Relaxed structures from a DFT study of interstitial Mn in InAl7N8 (Cm)

They can include metastable forms and reference structures, such as a clean host or a free molecule. Learned potentials proposed many of the starting structures, and made any amorphous part.

A periodic cell (Al56In8MnN64, charge -1, atomic moments summing to 2.2 μB), relaxed in r2SCAN:
129
Lattice="-10.1702 -6.3149 -0.003 10.1702 -6.3149 0.003 0.0301 -6.3149 10.9582" pbc="T T T"
In -5.079 -9.472 0
In 5.079 -9.472 0.023
N -7.978 -6.338 0.008
Al -5.14 -6.298 0.031
N -3.216 -6.283 0.013
N 2.192 -6.293 0.012
Al 5.03 -6.332 0.033
N 6.954 -6.347 0.016
N -2.941 -3.158 0.022
Al -0.014 -3.157 0.045
N 1.957 -3.157 0.033
N -2.89 -9.472 0.059
Al -0.927 -9.47 0.496
Al 2.604 -11.056 0.941
Al 2.605 -7.889 0.942
Al 7.689 -7.886 0.943
Al -2.482 -4.743 0.94
Al -7.624 -7.897 0.953
N -5.71 -7.791 1.031
N 4.46 -4.839 1.033
N -0.595 -4.713 0.954
Al 2.546 -4.733 0.957
N -0.595 -1.601 0.954
Al -2.777 -11.187 1.088
Al -2.777 -7.757 1.089
N 4.484 -7.761 1.054
N -5.686 -4.868 1.051
N -0.99 -11.097 1.342
N -0.991 -7.845 1.344
N 1.881 -11.025 2.749
N 1.882 -7.92 2.749
Al -0.005 -4.741 2.72
Al -0.005 -1.574 2.72
N -8.253 -7.904 2.763
Al -5.173 -7.876 2.817
Al 5.115 -7.872 2.771
N 7.032 -7.867 2.775
Al -5.055 -4.757 2.768
N -3.138 -4.763 2.772
Al 4.998 -4.754 2.82
N 1.918 -4.726 2.767
N -3.299 -11.078 2.895
Al -0.036 -11.052 2.873
N -3.299 -7.867 2.895
Al -0.035 -7.893 2.874
N -5.822 -6.286 3.54
N 4.348 -6.344 3.543
N -0.679 -3.157 3.488
Al 2.471 -12.611 3.65
N -0.728 -9.472 3.619
Al 2.596 -9.472 3.638
N -0.559 -12.66 3.734
Al -2.478 -12.632 3.692
Al -7.616 -9.472 3.663
N -5.715 -9.472 3.697
Al -2.631 -9.472 3.709
N 4.531 -9.472 3.669
Al 7.609 -9.472 3.651
Al -2.478 -6.312 3.692
N -0.559 -6.284 3.734
Al 2.471 -6.333 3.65
N -2.948 -12.634 5.516
Al 0.011 -12.632 5.54
N 1.954 -12.616 5.505
N -8.046 -9.472 5.488
Al -5.088 -9.472 5.527
In 0.048 -9.472 5.542
N 2.152 -9.472 5.48
Al 5.089 -9.472 5.518
N 7.049 -9.472 5.512
In -5.053 -6.306 5.473
N -2.948 -6.311 5.515
Al 0.011 -6.311 5.54
N 1.954 -6.328 5.505
In 5.118 -6.324 5.476
In 0.012 -3.157 5.47
N -3.141 -9.472 5.555
Al -2.503 -14.205 6.45
Al 2.578 -14.198 6.406
Al -7.592 -11.061 6.403
Al 2.571 -11.046 6.44
Al 2.571 -7.898 6.44
N -0.63 -14.088 6.48
N -0.621 -11.171 6.522
Al -2.494 -11.058 6.454
Al 7.666 -11.054 6.452
N -5.714 -10.948 6.486
N 4.446 -10.933 6.496
N -5.715 -7.996 6.486
N 4.446 -8.011 6.497
Al -2.494 -7.886 6.454
N -0.621 -7.773 6.521
N -0.63 -4.857 6.479
N -3.189 -14.215 8.245
Al 0.01 -14.154 8.224
N 1.983 -14.19 8.211
N -8.188 -11.069 8.208
Al -5.002 -11.066 8.206
N 1.935 -11.066 8.248
N -3.118 -11.048 8.247
Al 5.086 -11.042 8.234
N 6.981 -11.046 8.248
Al -5.002 -7.879 8.206
N -3.118 -7.898 8.246
N 1.935 -7.879 8.248
Al 5.086 -7.903 8.234
Al 0.01 -4.793 8.223
Al 0.012 -11.068 8.275
Al 0.011 -7.878 8.274
N -0.694 -15.789 8.883
N -5.565 -9.472 8.937
Al 2.786 -15.787 8.975
N -0.706 -12.611 9.002
N 4.408 -9.473 9.012
N -0.706 -6.335 9.002
Al -2.528 -15.788 9.072
Al -7.548 -12.628 9.132
N -5.632 -12.626 9.131
Al -2.569 -12.633 9.146
Al 2.622 -12.631 9.136
N 4.539 -12.634 9.134
Al 7.601 -12.627 9.148
Al -2.465 -9.473 9.148
Al 2.505 -9.473 9.144
N -0.543 -9.473 9.152
Mn 0.797 -15.789 10.076
In 0.087 -18.638 10.943
N 2.486 -15.787 10.921
In 0.086 -12.935 10.943

A periodic cell (Al56In8MnN64, atomic moments summing to 2.8 μB), relaxed in r2SCAN:
129
Lattice="-10.1702 -6.3149 -0.003 10.1702 -6.3149 0.003 0.0301 -6.3149 10.9582" pbc="T T T"
In 0.045 -12.485 0.005
In -5.075 -9.472 0.004
In 5.079 -9.472 0.016
In 0.046 -6.459 0.005
N 6.98 -6.356 0.01
N -8.004 -6.318 0.007
Al -5.113 -6.297 0.023
N -3.19 -6.273 0.007
N 2.167 -6.312 0.01
Al 5.058 -6.332 0.026
N -2.946 -3.157 0.012
Al -0.002 -3.157 0.04
N 1.964 -3.158 0.029
N -2.884 -9.472 0.063
Al -0.974 -9.472 0.434
Al -2.498 -4.723 0.948
Al 2.635 -11.06 0.957
Al -7.609 -7.893 0.951
Al 2.635 -7.886 0.957
Al 7.673 -7.906 0.952
N -5.702 -7.781 1.021
N 4.504 -7.755 1.05
N -5.667 -4.874 1.047
N 4.468 -4.848 1.024
N -0.611 -4.668 0.983
Al 2.562 -4.737 0.955
N -0.611 -1.647 0.983
Al -2.737 -11.206 1.072
Al -2.736 -7.738 1.072
N -0.912 -11.101 1.239
N -0.912 -7.842 1.239
N 1.897 -11.028 2.744
N 1.898 -7.918 2.744
Al 0.008 -4.729 2.74
Al 0.008 -1.587 2.74
Al -0.017 -11.053 2.832
N -8.242 -7.905 2.757
Al -5.147 -7.871 2.803
Al -0.016 -7.893 2.832
Al 5.123 -7.874 2.774
N 7.037 -7.873 2.777
Al -5.048 -4.756 2.77
N -3.133 -4.758 2.774
Al 5.023 -4.759 2.807
N 1.929 -4.726 2.761
N -3.259 -11.084 2.865
N -3.259 -7.861 2.865
N -5.805 -6.291 3.536
N 4.365 -6.339 3.539
N -0.673 -3.158 3.509
Al 2.485 -12.614 3.648
N -0.719 -9.473 3.565
Al 2.606 -9.473 3.638
Al 2.486 -6.331 3.648
N -0.549 -12.651 3.713
Al -2.467 -12.641 3.689
Al -7.591 -9.472 3.652
N -5.684 -9.472 3.683
Al -2.618 -9.472 3.692
N 4.537 -9.472 3.667
Al 7.614 -9.473 3.66
Al -2.467 -6.305 3.689
N -0.549 -6.294 3.713
In -5.041 -12.641 5.471
N -2.935 -12.635 5.507
Al 0.022 -12.632 5.531
N 1.964 -12.62 5.499
In -10.138 -9.473 5.474
N -8.026 -9.473 5.478
Al -5.071 -9.472 5.52
N -3.123 -9.472 5.536
In 0.047 -9.472 5.505
N 2.154 -9.473 5.475
Al 5.095 -9.472 5.518
N 7.053 -9.472 5.514
In -5.041 -6.304 5.471
N -2.935 -6.31 5.507
Al 0.021 -6.312 5.531
N 1.963 -6.325 5.499
Al -2.498 -14.206 6.442
Al 2.596 -14.198 6.398
Al -7.574 -11.062 6.394
Al -2.483 -11.058 6.442
Al 7.671 -11.053 6.445
Al 2.579 -11.047 6.432
Al -2.483 -7.887 6.442
Al 2.578 -7.898 6.432
N -0.623 -14.089 6.484
N -0.609 -11.168 6.508
N -5.698 -10.947 6.481
N 4.453 -10.934 6.494
N -5.698 -7.998 6.482
N 4.453 -8.01 6.494
N -0.609 -7.777 6.508
N -0.624 -4.856 6.484
N -3.179 -14.21 8.241
Al 0.029 -14.161 8.217
N 1.993 -14.193 8.203
N -8.178 -11.067 8.2
Al -4.987 -11.065 8.202
N 1.949 -11.068 8.245
N 6.992 -11.05 8.244
N -3.099 -11.049 8.238
Al 5.091 -11.045 8.232
Al -4.987 -7.881 8.202
N -3.099 -7.897 8.239
N 1.949 -7.877 8.245
Al 5.09 -7.9 8.232
Al 0.029 -4.786 8.217
Al 0.029 -11.065 8.257
Al 0.029 -7.88 8.257
N -5.556 -9.473 8.934
N -0.696 -15.788 8.96
Al 2.797 -15.788 8.965
N -0.674 -12.622 9.011
N 4.425 -9.473 9.012
N -0.674 -6.323 9.011
Al -2.545 -15.788 9.062
Al -7.537 -12.623 9.124
N -5.623 -12.622 9.134
Al -2.552 -12.631 9.136
Al 2.633 -12.636 9.127
N 4.548 -12.638 9.137
Al 7.618 -12.629 9.139
Al -2.454 -9.473 9.143
N -0.529 -9.473 9.149
Al 2.52 -9.473 9.137
Mn 0.818 -15.788 10.094
N 2.488 -15.788 10.944

A periodic cell (Al56In8MnN64, charge +2, atomic moments summing to 4.6 μB), relaxed in r2SCAN:
129
Lattice="-10.1702 -6.3149 -0.003 10.1702 -6.3149 0.003 0.0301 -6.3149 10.9582" pbc="T T T"
N -2.946 -9.472 0.008
Al -0.01 -9.472 0.035
N 1.951 -9.472 0.024
In -10.129 -6.337 0.005
N -8.019 -6.294 -0.001
Al -5.063 -6.3 0.009
N -3.134 -6.319 0.017
In 0.042 -6.292 0.008
N 2.151 -6.335 0.001
Al 5.107 -6.329 0.012
N 7.036 -6.311 0.019
N 2.307 -3.157 0.041
Al -7.432 -7.793 0.915
Al 2.738 -4.836 0.918
Al -2.52 -11.036 0.957
N -0.637 -10.954 1.012
Al 2.571 -11.033 0.954
N -0.637 -7.99 1.012
Al -2.521 -7.908 0.957
Al 2.571 -7.911 0.953
N 4.471 -7.789 1.01
Al 7.546 -7.808 1.026
N -5.613 -7.747 1.022
N 4.557 -4.882 1.025
N -5.7 -4.84 1.007
Al -2.624 -4.822 1.023
N -0.711 -4.616 1.064
N -0.711 -1.7 1.064
Mn 0.931 -3.157 1.402
N -8.301 -7.932 2.713
N 1.869 -4.698 2.717
Al -5.048 -11.069 2.771
N -3.15 -11.062 2.774
Al 5.055 -11.073 2.779
Al 0.004 -11.014 2.755
N 1.92 -11.036 2.758
Al -5.048 -7.875 2.771
N -3.15 -7.883 2.774
Al 0.004 -7.931 2.755
N 1.92 -7.908 2.757
Al 5.055 -7.871 2.778
N 6.977 -7.864 2.807
N -3.193 -4.766 2.804
Al -0.116 -14.132 2.873
Al -0.116 -4.813 2.873
N -0.692 -9.473 3.528
N -5.808 -6.332 3.517
N 4.362 -6.298 3.52
N -0.722 -3.158 3.541
Al -2.514 -12.598 3.688
N -0.595 -12.575 3.708
Al 2.481 -12.623 3.657
Al -7.544 -9.472 3.684
N -5.648 -9.472 3.654
Al -2.573 -9.472 3.663
Al 2.592 -9.472 3.664
N 4.512 -9.472 3.673
Al 7.539 -9.473 3.691
N -0.595 -6.37 3.708
Al -2.514 -6.346 3.688
Al 2.481 -6.321 3.657
In 0.015 -15.787 5.516
N -2.971 -12.636 5.495
N 1.934 -12.63 5.5
In 5.09 -12.628 5.481
N -8.051 -9.472 5.477
Al -5.092 -9.472 5.516
N -3.142 -9.472 5.505
In 0.02 -9.473 5.486
N 2.13 -9.472 5.488
Al 5.069 -9.472 5.53
N 7.024 -9.473 5.525
N -2.971 -6.309 5.494
N 1.934 -6.314 5.501
In 5.089 -6.318 5.481
Al -0.008 -12.615 5.55
Al -0.008 -6.33 5.551
Al -2.525 -14.206 6.444
Al 2.553 -14.208 6.432
Al -7.617 -11.051 6.429
Al -2.53 -11.062 6.416
Al 7.646 -11.054 6.447
Al 2.561 -11.045 6.439
Al -2.53 -7.883 6.417
Al 2.561 -7.899 6.439
N -0.645 -14.087 6.506
N -0.655 -11.158 6.502
N -5.746 -10.936 6.476
N 4.437 -10.942 6.496
N -5.746 -8.009 6.477
N 4.436 -8.003 6.497
N -0.655 -7.787 6.502
N -0.645 -4.858 6.506
N -3.143 -14.224 8.248
Al 0.013 -14.188 8.249
N 1.93 -14.189 8.242
Al 5.063 -14.206 8.214
N -8.24 -11.071 8.238
Al -5.107 -11.053 8.211
N -3.202 -11.067 8.21
Al 0.005 -11.068 8.233
Al 5.118 -11.034 8.227
N -3.202 -7.879 8.21
Al 0.005 -7.877 8.233
Al 5.118 -7.911 8.227
N 1.917 -11.056 8.254
Al 10.183 -11.072 8.252
N 7.027 -11.036 8.251
N 1.917 -7.889 8.254
N -0.679 -12.616 9.023
N -5.755 -9.473 8.992
Al -2.606 -9.473 8.957
N 4.445 -9.473 8.974
N -0.68 -6.329 9.023
Al -2.463 -15.788 9.136
N -0.541 -15.787 9.148
Al 2.508 -15.788 9.127
Al -7.554 -12.633 9.116
N -5.636 -12.636 9.139
Al -2.567 -12.635 9.121
Al 2.616 -12.627 9.119
N 4.534 -12.623 9.142
Al 7.603 -12.625 9.124
N -0.681 -9.473 9.054
Al 2.565 -9.473 9.12
In -5.039 -9.472 10.936
N -2.84 -9.473 10.941
Al -0.93 -9.473 10.861
In 5.133 -9.472 10.938

A periodic cell (Al56In8MnN64, charge +4, atomic moments summing to 2.8 μB), relaxed in r2SCAN with forces of up to 0.13 eV/Å left:
129
Lattice="-10.1702 -6.3149 -0.003 10.1702 -6.3149 0.003 0.0301 -6.3149 10.9582" pbc="T T T"
In -5.068 -9.469 0.019
N -2.956 -9.479 0.007
N 1.932 -9.476 0.023
In -10.158 -6.323 0.027
Al -5.086 -6.314 0.039
N -3.141 -6.315 0.03
In 0.014 -6.319 0.007
N 2.129 -6.319 0.011
In -5.073 -3.167 0.014
N 1.937 -3.158 0.031
Al -0.007 -9.466 0.051
Al 5.008 -6.315 0.104
N 6.968 -6.313 0.135
Al -0.001 -3.174 0.06
Al -7.616 -7.896 0.95
Al -2.537 -11.029 0.993
Al 2.55 -11.047 0.959
N -0.661 -10.945 1.003
N -0.658 -8.01 1.017
Al -2.532 -7.891 0.96
Al 2.541 -7.901 0.963
Al 7.628 -7.916 0.991
N -5.743 -7.773 1.004
N 4.416 -7.802 1.028
N -5.744 -4.854 1.006
N 4.41 -4.835 1.023
Al -2.534 -4.742 0.959
Al 2.54 -4.736 0.961
N -0.662 -4.628 1.017
N -0.666 -1.698 1.008
Al 5.073 -11.057 2.739
Al -5.096 -7.888 2.735
Al 0.001 -7.922 2.744
Al 5.083 -4.769 2.743
Al -0.003 -4.723 2.741
N -3.177 -11.077 2.767
Al -0.006 -11.037 2.761
N 1.9 -11.029 2.764
N -8.272 -7.916 2.756
N -3.182 -7.877 2.788
N 1.904 -7.908 2.77
Al 5.079 -7.886 2.762
N 6.996 -7.882 2.773
Al 10.164 -7.911 2.762
N -3.176 -4.767 2.796
N 1.898 -4.73 2.767
N -0.723 -9.467 3.526
N -5.802 -6.32 3.474
N 4.402 -6.32 3.524
N -0.702 -3.175 3.545
Al 2.467 -12.631 3.624
Al -7.595 -9.482 3.615
N -5.691 -9.487 3.617
Al -2.607 -9.493 3.628
Al 7.574 -9.46 3.632
Al 2.531 -6.318 3.621
Al -2.482 -12.634 3.655
N -0.555 -12.634 3.672
Al 2.573 -9.467 3.654
N 4.495 -9.478 3.67
Al -2.475 -6.334 3.651
N -0.571 -6.321 3.662
In 4.966 -12.506 5.407
Al -5.197 -9.624 5.41
N -3.231 -9.6 5.44
Al 0.15 -6.295 5.384
N -2.928 -12.632 5.486
Al 0.021 -12.634 5.512
N 2.012 -12.636 5.515
In -10.111 -9.464 5.464
N -7.988 -9.481 5.499
In -0.032 -9.468 5.472
N 2.092 -9.447 5.502
Al 5.034 -9.411 5.496
N 6.989 -9.38 5.467
N 2.003 -6.296 5.49
In 5.136 -6.335 5.47
N -2.943 -6.351 5.61
Al -2.497 -14.167 6.444
Al 2.622 -14.213 6.436
Al -7.574 -11.069 6.45
Al -2.505 -11.082 6.437
Al 7.485 -10.854 6.375
Al -3.417 -8.06 6.351
Al 2.582 -7.887 6.445
N -0.61 -14.121 6.498
N -0.621 -11.162 6.502
N -5.727 -10.981 6.514
Al 2.544 -11.016 6.453
N 4.452 -10.881 6.515
N -5.479 -8.023 6.459
N 4.442 -7.986 6.511
N -0.738 -4.949 6.519
N -0.456 -7.678 6.551
Mn -1.675 -6.52 7.211
Al -5.057 -14.216 8.242
N -3.138 -14.229 8.239
Al 0.054 -14.18 8.238
N 1.996 -14.193 8.231
N -8.242 -11.077 8.242
Al 0.038 -11.086 8.246
N 7.048 -11.073 8.223
Al -5.044 -11.043 8.242
N -3.132 -11.016 8.239
N -3.095 -7.834 8.207
Al 0.06 -17.33 8.28
Al 5.025 -14.207 8.325
N 1.951 -11.063 8.257
Al 5.08 -11.018 8.254
Al 0.161 -7.968 8.33
N 1.999 -7.877 8.275
N -0.776 -6.345 8.929
N -0.666 -12.639 9.001
N -5.754 -9.477 9.001
N 4.436 -9.468 9.017
N -0.532 -15.781 9.142
N -5.61 -12.621 9.15
Al -2.558 -12.629 9.143
Al -2.427 -9.499 9.145
Al 2.525 -15.791 9.153
Al -2.446 -15.749 9.154
Al -7.511 -12.625 9.15
Al 2.611 -12.616 9.154
N 4.563 -12.612 9.169
N -0.525 -9.486 9.155
Al 2.558 -9.487 9.165
Al 7.427 -12.584 9.343
N -8.038 -12.627 10.952
N -2.931 -9.465 10.953

A periodic cell (Al28In4MnN32, charge +3, atomic moments summing to 3.7 μB), relaxed in r2SCAN with forces of up to 0.14 eV/Å left:
65
Lattice="-5.0701 6.3149 5.4776 5.0701 6.3149 -5.4776 -5.1002 6.3149 -5.4806" pbc="T T T"
Al 0.046 11.131 -8.198
N -0.788 9.476 -7.535
Al -2.606 15.796 -7.351
N -0.611 12.639 -7.32
Al -2.517 12.657 -7.323
Al -2.851 9.492 -7.128
N -2.982 6.327 -5.488
Al -0.094 6.358 -5.484
N 1.853 6.435 -5.533
In -0.015 9.474 -5.509
N 2.088 9.476 -5.524
N -2.973 12.625 -5.487
Al -0.097 12.594 -5.482
N -3.128 15.789 -5.487
N -3.238 9.478 -5.357
Al -2.524 14.206 -4.561
N -0.701 7.809 -4.499
Al -2.57 7.894 -4.492
Al 2.521 7.938 -4.544
N -5.779 7.987 -4.467
N -5.778 10.958 -4.467
Al -2.566 11.06 -4.489
N -0.699 11.141 -4.499
N -5.78 14.298 -4.499
N -5.793 17.26 -4.484
N -3.16 4.714 -2.768
Al -0.017 7.882 -2.763
Al -0.016 11.072 -2.764
N -3.158 14.235 -2.761
N 1.896 4.749 -2.744
Al -0.049 4.763 -2.744
Al -5.103 7.92 -2.733
N -3.19 7.915 -2.68
N 1.892 7.882 -2.743
Al -5.103 11.031 -2.731
N -3.19 11.039 -2.681
Al -5.021 14.129 -2.728
N -0.715 6.327 -1.984
N -5.79 9.475 -1.972
N -0.708 12.631 -1.985
Al -2.488 3.161 -1.858
Al -2.593 6.299 -1.875
Al -2.591 12.65 -1.868
N -0.551 3.162 -1.823
Al -2.471 9.479 -1.838
N -0.569 9.478 -1.849
Al -7.585 12.617 -1.846
N -5.681 12.628 -1.842
N -3.22 6.196 -0.065
In 0.029 6.271 -0.053
Al 0.089 9.466 -0.095
In -5.082 9.478 -0.026
Al -0.083 3.158 0.068
N -2.891 9.471 0.105
Al -2.709 7.651 0.842
Al -2.548 4.7 0.931
Al -7.591 11.06 0.909
Al -2.723 11.289 0.86
N -5.704 7.776 0.978
N -5.702 11.177 0.977
Mn -1.672 9.466 1.766
N -3.178 4.765 2.732
Al -5.111 7.882 2.73
N -3.152 7.914 2.721
In -5.05 6.35 5.435

A periodic cell (Al56In8MnN64, charge -1, atomic moments summing to 2.2 μB), relaxed in r2SCAN:
129
Lattice="-10.1702 -6.3149 -0.003 10.1702 -6.3149 0.003 0.0301 -6.3149 10.9582" pbc="T T T"
N -2.949 -9.47 0
Al -0.012 -9.47 0.038
N 1.948 -9.47 0.032
N -8.05 -6.309 0.035
N -3.146 -6.326 0.025
N 2.121 -6.317 0.038
N 7.024 -6.299 0.028
N -2.977 -3.155 0.011
Al -0.019 -3.155 0.049
In -5.053 -9.471 0.062
Al -5.089 -6.31 0.059
Al 5.081 -6.316 0.063
N 1.928 -3.155 0.077
Al 7.647 -7.881 0.928
Al -2.523 -4.744 0.926
Al 2.565 -11.052 0.971
Al -2.53 -11.044 0.96
N -0.655 -10.931 1.016
N -0.656 -8.009 1.017
Al -7.595 -7.884 0.973
Al -2.53 -7.896 0.96
Al 2.566 -7.888 0.973
N -5.722 -7.771 1.04
N 4.44 -7.77 1.002
N -5.732 -4.856 0.996
N 4.448 -4.855 1.044
Al 2.575 -4.742 0.976
N -0.645 -4.631 1.008
N -0.646 -1.679 1.008
Al -10.104 -7.878 2.726
N 7.052 -7.872 2.733
Al 5.081 -7.84 2.747
Al -5.094 -4.795 2.738
N -3.119 -4.752 2.731
Al 0.067 -4.749 2.729
Al -5.09 -11.067 2.794
N -3.167 -11.064 2.768
Al -0.016 -11.039 2.754
N 1.879 -11.044 2.767
N -8.22 -7.896 2.765
Al -5.09 -7.877 2.794
N -3.167 -7.878 2.769
Al -0.015 -7.902 2.754
N 1.88 -7.898 2.768
N 1.951 -4.731 2.769
N 4.376 -9.475 3.396
N -0.693 -9.47 3.532
Al 7.854 -9.467 3.5
N -5.809 -6.336 3.52
N 4.365 -6.296 3.525
N -0.497 -3.155 3.46
Al 2.544 -9.471 3.595
Al -2.48 -12.629 3.655
N -0.563 -12.632 3.654
Al 2.499 -12.626 3.667
Al -7.567 -9.47 3.667
N -5.644 -9.472 3.671
Al -2.597 -9.471 3.664
Al -2.479 -6.311 3.655
N -0.563 -6.309 3.653
Al 2.5 -6.317 3.668
Mn 5.861 -9.489 4.596
N 7.551 -9.473 5.443
In 0.009 -15.786 5.5
N 1.884 -12.659 5.495
N -2.883 -12.609 5.49
Al -0.04 -12.645 5.511
In 5.157 -12.315 5.462
N -8.011 -9.469 5.5
Al -5.085 -9.467 5.522
N -3.114 -9.471 5.512
In 0.021 -9.472 5.481
N 2.211 -9.468 5.54
In 5.152 -6.613 5.468
N -2.877 -6.337 5.489
Al -0.042 -6.296 5.51
N 1.882 -6.279 5.493
Al 4.173 -9.461 5.982
Al -2.468 -14.204 6.419
Al 2.62 -14.198 6.421
Al -7.553 -11.054 6.418
Al 7.705 -11.055 6.422
N -5.667 -11.022 6.432
Al -2.527 -11.047 6.434
N -5.664 -7.91 6.43
Al -2.525 -7.895 6.434
N -0.588 -14.075 6.53
N -0.613 -11.153 6.511
N -0.61 -7.789 6.511
N -0.586 -4.866 6.532
Al 2.326 -11.184 6.568
Al 2.32 -7.752 6.57
N 4.111 -11.09 6.824
N 4.108 -7.836 6.827
N -3.19 -14.233 8.227
Al 0.044 -14.185 8.248
Al 5.096 -14.2 8.2
Al -10.126 -11.07 8.246
N -8.209 -11.075 8.249
Al -5.076 -11.052 8.198
N -3.154 -11.039 8.245
N 6.981 -11.023 8.23
N -3.153 -7.902 8.244
N 1.961 -14.18 8.252
Al -0.073 -11.068 8.297
Al -0.074 -7.874 8.298
Al -5.106 -14.204 8.354
N 1.801 -11.076 8.374
Al 5.065 -11.049 8.355
N 1.8 -7.865 8.376
N -0.723 -12.657 9.02
N -5.75 -9.469 8.965
N -0.723 -6.284 9.021
Al -2.474 -15.786 9.116
N -0.54 -15.785 9.146
Al 2.538 -15.785 9.128
Al -2.6 -12.646 9.128
Al 7.57 -12.609 9.131
Al -2.517 -9.47 9.143
N 4.371 -9.469 9.1
N 4.54 -12.657 9.214
Al -7.549 -12.625 9.17
N -5.63 -12.596 9.212
Al 2.621 -12.63 9.173
N -0.616 -9.471 9.178
Al 2.468 -9.47 9.19
In -5.059 -9.47 10.947
In -10.123 -12.619 10.95
In 0.047 -12.637 10.954

A periodic cell (Al28In4MnN32, atomic moments summing to 2.9 μB), relaxed in r2SCAN with forces of up to 0.26 eV/Å left:
65
Lattice="-5.0701 6.3149 5.4776 5.0701 6.3149 -5.4776 -5.1002 6.3149 -5.4806" pbc="T T T"
Al -0.044 11.077 -8.264
N -0.636 9.48 -7.543
Al 2.372 9.483 -7.48
Al -2.548 9.483 -7.351
Al -2.522 12.63 -7.315
N -0.608 12.629 -7.308
Al -2.627 15.799 -7.284
Al -0.02 6.294 -5.46
In -5.066 6.429 -5.469
N -2.52 9.47 -5.492
In -0.116 9.48 -5.512
N 2.151 9.479 -5.533
In -5.039 12.5 -5.458
N -2.933 12.687 -5.5
N -3.183 15.804 -5.447
Mn -4.102 9.551 -4.572
Al -2.545 14.237 -4.557
Al -2.401 7.808 -4.517
Al 2.382 7.838 -4.477
Al -2.401 11.179 -4.534
N -5.747 14.275 -4.528
N -5.752 17.302 -4.523
N -0.526 7.738 -4.428
N -5.923 8.012 -4.411
N -5.936 10.94 -4.387
N -0.527 11.227 -4.436
N -3.23 4.784 -2.774
Al -5.115 14.199 -2.789
N -3.231 14.183 -2.776
Al -0.045 4.75 -2.747
N 1.891 4.752 -2.733
Al -5.143 7.91 -2.71
N -3.183 7.916 -2.713
Al -0.013 7.866 -2.66
N 1.875 7.887 -2.664
N -3.19 11.049 -2.71
Al -5.159 11.065 -2.689
Al -0.02 11.095 -2.666
N -0.81 3.164 -2.021
N -0.721 6.292 -1.93
N -5.81 9.481 -1.933
N -0.729 12.67 -1.94
Al -2.606 6.319 -1.824
Al -2.5 9.484 -1.83
N -0.592 9.481 -1.821
Al -2.614 12.645 -1.829
Al -7.604 12.657 -1.826
N -5.689 12.658 -1.815
Al -0.921 3.164 -0.159
N -3.173 6.348 0.005
Al -5.09 6.359 0.007
In -5.055 9.482 0.006
N -2.952 9.478 0
Al -0.033 9.477 0.029
N -8.027 12.623 -0.006
N -3.174 12.612 0.005
Al -2.519 7.898 0.93
Al -7.62 11.057 0.922
Al -2.523 11.057 0.93
Al -2.692 4.806 1.006
N -5.743 7.796 0.983
N -5.747 11.17 0.984
Al -5.115 7.898 2.726
N -3.18 7.9 2.747
N -3.203 4.769 2.822

A periodic cell (Al28In4MnN32, charge +4, net moment 3 μB), relaxed in HSE06:
65
Lattice="-5.0701 6.3149 5.4776 5.0701 6.3149 -5.4776 -5.1002 6.3149 -5.4806" pbc="T T T"
In -0.02 12.596 -10.928
Al -0.033 11.018 -8.187
N -0.722 9.467 -7.389
Al -2.615 9.441 -7.289
N -0.559 12.618 -7.264
Al -2.573 15.763 -7.277
Al -2.471 12.589 -7.246
N -2.995 6.301 -5.468
N -3.283 9.32 -5.506
N -3.205 15.859 -5.47
Al -0.086 6.306 -5.352
In -0.029 9.477 -5.447
N 2.12 9.471 -5.423
Al -5.152 15.824 -5.421
N 1.853 6.302 -5.31
N -2.949 12.562 -5.303
Al -3.44 10.854 -4.584
Al -2.726 14.38 -4.552
Al -2.56 7.868 -4.506
N -5.499 10.912 -4.471
N -0.681 7.81 -4.427
N -5.808 7.936 -4.449
Al 2.499 7.876 -4.426
N -0.457 11.262 -4.385
N -5.708 14.35 -4.418
N -5.785 17.263 -4.446
Mn -1.686 12.399 -3.733
N -3.195 4.705 -2.702
Al -0.004 4.726 -2.697
Al -5.088 7.892 -2.722
N -3.182 7.921 -2.705
Al 0.005 7.865 -2.7
N -3.111 11.1 -2.732
Al -5.108 14.222 -2.671
N -3.156 14.168 -2.701
N 1.903 4.733 -2.632
N 1.915 7.848 -2.61
Al -5.16 11.046 -2.609
Al 0.165 10.968 -2.622
N -0.695 6.295 -1.978
N -0.789 12.576 -2.018
Al -2.576 6.31 -1.867
N -5.761 9.444 -1.916
N -0.623 3.119 -1.837
Al -2.521 3.169 -1.806
Al -2.464 9.448 -1.811
N -0.556 9.458 -1.786
Al -7.556 12.638 -1.793
N -5.632 12.636 -1.756
Al -2.767 12.658 -1.586
Al -4.894 6.318 -0.064
Al -0.142 3.002 -0.028
N -3.007 6.316 0.028
In -0.096 6.412 -0.044
In -5.071 9.445 0.034
N -2.977 9.465 0.027
Al -2.453 4.718 0.967
Al -2.49 7.915 0.981
Al -2.555 11.03 1.036
Al -7.624 11.067 0.98
N -5.75 11.105 1.046
N -5.838 7.644 1.054
N -3.038 4.739 2.782
Al -5.039 7.9 2.795
N -3.164 7.851 2.76
